Calculated properties

Q: What does LAK ΔSCF on r²SCAN geometries give for an O atom (of a hydroxyl; neighbours Zn at 1.87 Å (which has 4 O), Zn at 1.93 Å (4 O); H at 0.972 Å; 0.97 Å from the defect) at interstitial H (charge +1; as a hydroxyl; nearest metals Zn at 2.4 Å, Zn at 2.5 Å, Ga at 2.6 Å, Zn at 2.7 Å and Ga at 3.4 Å) in amorphous Ga-Zn oxide (Ga:Zn = 1:2) (remark: a learned potential made the glass; includes a lasting rearrangement of the glass; without the cell's charged background, about 0.2 eV higher per unit of positive charge)?
A: The E$_B$(O 1s) − ⟨E$_B$(O 1s, defect-free film)⟩ is 0.97 eV.

Q: What does B3LYP-D4/C-PCM give for the first transition state for Si-O bond cleavage by F⁻ in the SiO$_2$ cluster model Si(OSiH$_3$)$_3$-OH in water (3 further explicit waters, etchant at 1 mol/L, associative path; at this point: Si-F forms)?
A: The absolute value of the imaginary frequency is 102 1/cm.

Q: What does harmonic transition-state theory on RPBE//rev-vdW-DF2 give for the reaction O2* → 2 O* on Ru(10-15) precovered with 1.2 dmpd per nm² (1.69 nm² cell, dmpd: 2,4-dimethylpentadienyl)?
A: The lg(k$_{rev}$/s⁻¹) at 300 °C, site-normalised, unit coverages is -16.5.

Q: What does B2GP-PLYP-D3(BJ)//ωB97X-D3(BJ) give for the gas-phase dissociative ionization e⁻ + CrCp(OH) → CrCp⁺ + OH + 2 e⁻ (remark: not checked against measurements)?
A: The reaction threshold energy from thermochemistry at 0 K is 10.73 eV.

Task: estimate the LAK on r²SCAN geometries result for an O atom (neighbours In at 2.15 Å (which has 5 O), In at 2.16 Å (5 O), In at 2.16 Å (4 O), In at 2.52 Å (5 O); 2.48 Å from the defect) at an O vacancy holding one H (charge -1; as H on metal; the missing O was bonded to 3 In and 1 Ga; nearest metals In at 1.8 Å, Ga at 1.9 Å, In at 2.4 Å, In at 2.8 Å and In at 3.4 Å) in amorphous multicomponent oxide with In, Ga and Zn cations in a mole ratio of 10:1:1 (remark: such values missed their lab check; a learned potential made the glass; it may ionize in a larger cell; metals trap two of the electrons, and in HSE06 such forms are almost never as stable as charge +1).
Answer: oxygen-17 quadrupolar coupling C_Q 3.02 MHz and asymmetry parameter η of the electric field gradient tensor 0.60

Task: estimate the r²SCAN+rVV10 result for the reaction OH* + NH3 → NH2* + H2O (surface group's replacement) on OH-covered wurtzite ZnO(0001) with 5.6 bridging OH groups per nm² (1.08 nm² simulation cell) (remark: the polar slab has an unscreened field).
Answer: R(H-O) in the transition-state geometry, new bond 1.14 angstrom, R(Zn-N) in the transition-state geometry, new bond 1.97 angstrom, R(N-H) in the transition-state geometry, bond broken 1.40 angstrom, TS bond length r(Zn–O), shortest of 3 bonds broken in the reaction 1.98 angstrom, TS bond length r(Zn–O), longest of 3 bonds broken in the reaction 3.75 angstrom and lower bound on the imaginary vibrational wavenumber of the transition state 193 1/cm

Q: What does transition-state theory with Eckart tunneling on r²SCAN-D4//ωB97X-D3(BJ) give for the oxidative addition Ru(CO)$_4$(g) + HF(g) → RuHF(CO)$_4$(g) (remark: the same calculation in ωB97M-V missed its lab check on rates; may be far slower at low pressure)?
A: The base-10 logarithm of the limiting high-pressure rate constant k$_∞$ in cm³ molecule⁻¹ s⁻¹ at 100 °C is -19.9, the base-10 logarithm of the limiting high-pressure rate constant k$_∞$ in cm³ molecule⁻¹ s⁻¹ at 200 °C is -18.5, the base-10 logarithm of the limiting high-pressure rate constant k$_∞$ in cm³ molecule⁻¹ s⁻¹ at 300 °C is -17.5 and the base-10 logarithm of the limiting high-pressure rate constant k$_∞$ in cm³ molecule⁻¹ s⁻¹ at 400 °C is -16.8.

Q: What does optB86b-vdW on r²SCAN geometries give for vacancy-assisted Ni migration in rhodium silicide (Pnma) (at a Rh lattice site with a paired Rh vacancy, cell axes ordered b < a < c, rich limits bounded by the pure elements or by spontaneously forming vacancies, no competing compounds included) (remark: the same calculation in r2SCAN missed its lab check; diffusion in real samples may be far faster)?
A: The activation energy of diffusion with equilibrium vacancies, Rh-rich is 5.15 eV and the activation energy of diffusion with equilibrium vacancies, Si-rich is 3.59 eV.

Q: What does r²SCAN+rVV10 on rev-vdW-DF2 geometries give for an ordered monolayer of the carboxylic acid C13H10O2 (R-COOH → RCOO* + H*, R = biphenyl-4-yl, H* on a surface anion) on clean GaN(10$\bar{1}$0) surface (3.04 molecules/nm², 1 per cell) (remark: this kind of calculation missed its lab check; such changes were mostly too negative)?
A: The vacuum level shift ΔE$_{vac}$ on coating, excluding band bending is -1.50 eV.

Task: estimate the LDA on rescaled PBEsol geometries result for the crystal surface cut parallel to the (7 $\bar{1}$ 1) plane of platinum (Fm$\bar{3}$m) (vicinal to (100), no surface reconstruction) (remark: not checked against measurements).
Answer: γ$_{surf}$ 2.39 J/m2

Q: What does r²SCAN+rVV10 give for a C atom (bonded to 3 C and Al; one of 3 alike) of intact adsorbed Al(tBu)3 on OH-terminated α-cristobalite SiO$_2$(101) bearing 4.9 single Si–OH groups per square nanometer (adsorption density 0.61 nm⁻²)?
A: The length of the C–C bond is 1.53 angstrom, the interatomic distance between bonded C and Al atoms is 2.02 angstrom and the height along the surface normal, measured from the adsorbate-free slab's topmost heavy atom is 2.4 angstrom.

Task: estimate the PBEsol ΔSCF on HSE06 geometries result for an O atom (bonded to 1 Si at 1.62 Å and 2 Hf at 2.19 to 2.23 Å; 2.3 Å from the defect's centre; at the interface) at an O vacancy (charge +1; spin moment 1 μB; 0.7 Å into the monoclinic HfO2 from the interface) in a stack of monoclinic HfO$_2$(001)/amorphous SiO$_2$ stack (remark: atoms' shifts narrowly missed their lab check; one small model of the interface).
Answer: initial-state part of the defect-induced O 1s BE shift (same atom, with vs. without the defect) 0.89 eV and final-state relaxation contribution to the O 1s BE shift vs. the same atom with no defect -0.14 eV

Task: estimate the r2SCAN result for C on O's site next to Sr on Hf's site in HfZrO4 (Pc) (polar orthorhombic phase, Hf and Zr in alternate (001) planes, charge -2, on the O site with 2 Hf at 2.12 to 2.24 Å and 2 Zr at 2.15 to 2.26 Å).
Answer: avg. Bader charge (2 O sites, 2.4 Å from defect center) -1.33 e, Bader atomic charge at a single Hf site (distance to defect centre: 2.6 Å) 2.48 e, Bader atomic charge at a single Zr site (distance to defect centre: 2.6 Å) 2.47 e, Bader atomic charge at a single O site (distance to defect centre: 2.7 Å) -1.30 e, Bader charge on a single O atom at 2.8 Å from the defect centre, the lower of 2 distinct values there -1.35 e and Bader charge of one O atom 2.8 Å from the defect center (higher value of the 2 types at that distance) -1.21 e

Task: estimate the r²SCAN+rVV10 result for Cr on free-standing pristine 1L 1H-WSe$_2$ under +4% biaxial strain (tensile) (remark: not checked against measurements; the top is a crossing of two electronic states).
Answer: penetration barrier through the sheet from the landing site 0.87 eV and penetration barrier through the sheet from the most stable site 1.02 eV

Task: estimate the r²SCAN-D4/SMD//B3LYP-D4 result for the aqueous-phase attack of the H$_2$PO$_4$⁻ ion that cleaves the Si–N bond of Si(NHSiH$_3$)(NH$_2$)$_2$-NHSiH$_3$ (a cluster representing silicon nitride) (3 extra explicit H2O, [etchant] = 1 M, associative pathway) (remark: this method missed its lab check; the change with temperature is unreliable; ωB97M-V's Si-N barriers are far below those from measured etch rates).
Answer: log10 of the Eyring rate constant per bond (s⁻¹) at 80 °C and 1 M etchant 6.9 and log10 of the Eyring rate constant per bond (s⁻¹) at 160 °C and 1 M etchant 6.1

Q: What does r²SCAN on r²SCAN+rVV10 geometries give for the reaction Si-Si + HBr → Si-Br + H-Si of one molecule with one Si-Si bond in a-Si:H (10% H, H$_{12}$Si$_{108}$ cell) (one bond chosen as typical (2.29 Å), attacked Si coordinated by 1 H and 3 Si, leaving Si by 4 Si, angles to the bond 103°, 113°, 123°) (remark: not checked against measurements; a learned potential made the glass; some cells of the glass have a lower form)?
A: The ΔE(free molecule + empty glass → pre-reaction complex) is 1.47 eV.

Q: What does PBEsol on r²SCAN geometries give for Pt substituted at the Ru position in non-crystalline Ru$_{72}$B$_{28}$ (mean of the per-site values) (remark: not checked against measurements; a learned potential made the glass; some hops differ from the host atom's; sites were chosen for an easy hop of the host's atom)?
A: The dopant–vacancy pair binding energy, adjacent Ru vacancy, positive if attractive is 0.30 eV.

Task: estimate the r2SCAN result for an O atom (bonded to 3 Ga; 3.22 Å from the defect) at interstitial H (charge -1; as H on metal; nearest metals Ga at 1.6 Å, Ga at 2.0 Å, Ga at 2.7 Å, Ga at 2.9 Å and Ga at 2.9 Å) in amorphous Ga2O3 (remark: such values missed their lab check; a learned potential made the glass; usually not the lowest form at this charge).
Answer: oxygen-17 quadrupolar coupling C_Q 6.34 MHz and asymmetry parameter η of the electric field gradient tensor 0.54

Task: estimate the result of a mean-field microkinetic model on RPBE//rev-vdW-DF2 (worse than guessing on published processes) for thermal ALD of HfSi on Si-terminated HfSi(210) (axes b < c < a) from Hf(N(CH3)2)3Cp, then SiCl4, then H2 (doses: 10 Pa for 2 s then 100 Pa for 10 s then 100 Pa for 10 s, with 5 s purges) (remark: this model missed its lab check; the model has no sink for the precursor's carbon, so any that stays limits growth; some by-products' volatility is assumed; no growth of HfSi; that may be false, as this functional puts deposition too far uphill).
Answer: net Hf gain per ALD cycle at a substrate temperature of 100 °C 0.00 atoms/nm², net Si gain per ALD cycle at a substrate temperature of 100 °C 0.00 atoms/nm², net Hf gain per ALD cycle at a substrate temperature of 200 °C 0.00 atoms/nm², net Si gain per ALD cycle at a substrate temperature of 200 °C 0.00 atoms/nm², net Hf gain per ALD cycle at a substrate temperature of 300 °C 0.00 atoms/nm² and net Si gain per ALD cycle at a substrate temperature of 300 °C 0.00 atoms/nm²

Q: What does r²SCAN on HSE06 geometries give for Si on C's site next to Ti on Si's site in 4H-SiC (P63mc) (4H polytype, charge -1, spin 1/2, on the quasi-cubic site of C and the quasi-cubic site of Si, about Cs symmetry, nucleus: Si with 3 C at 1.88 to 1.89 Å and 1 Si at 2.17 Å, 3.82 Å from the atom with the most spin, mean of 2 alike) (remark: a mean over unlike nuclei or directions)?
A: The net spin within the atom's Voronoi cell is 0.009 electrons.

Q: What does rev-vdW-DF2 give for adsorbed Ti(CH$_3$)Cl on the aluminum-terminated (110) surface of Al$_3$Ti already bearing 5.7 Al(CH$_3$) per square nanometer (periodic surface cell of 1.4 square nanometres) (remark: this method missed its lab check on clean surfaces; the layer has a lower arrangement that the search missed; the search may have missed a lower arrangement of the layer)?
A: The formation energy w.r.t. Ti(s) + CH$_4$(g) + HCl(g) + H$_2$(g) is -1.56 eV and the coverage-induced change in adsorption energy from the clean surface (positive if weaker) is 0.03 eV.

Task: estimate the binary-encounter-Bethe (BEB) theory on G0W0 levels//ωB97X-D3(BJ) result for gaseous MoCl2(PMe3)2 (name: dichlorobis(trimethylphosphine)molybdenum) (remark: not checked against measurements; a ground state's spin is unsure).
Answer: Maxwellian EII rate coefficient at kT_e = 2 eV 2.4e-15 m³/s, Maxwellian EII rate coefficient at kT_e = 3 eV 1.5e-14 m³/s, Maxwellian EII rate coefficient at kT_e = 5 eV 7.7e-14 m³/s and Maxwellian EII rate coefficient at kT_e = 10 eV 3.4e-13 m³/s

Q: What does r²SCAN-D4//ωB97X-D3(BJ) give for the reactant complex of the gas-phase ligand exchange TaH3F2 + BH3 → TaH4F + BH2F (singlet) (remark: not checked against measurements)?
A: The enthalpy relative to the separated reactants at 298 K is -202.7 kJ mol⁻¹.

Task: estimate the r²SCAN+rVV10 on rev-vdW-DF2 geometries result for an ordered monolayer of the thiol C12H26S (R-SH → RS* + ½ H2, R = dodecyl) on clean nickel (111) surface (4.81 molecules/nm², 1 per cell) (remark: not checked against measurements; uncertain by about 0.2 μB).
Answer: coating-induced spin moment change of the ferromagnetic slab -0.2 μB per molecule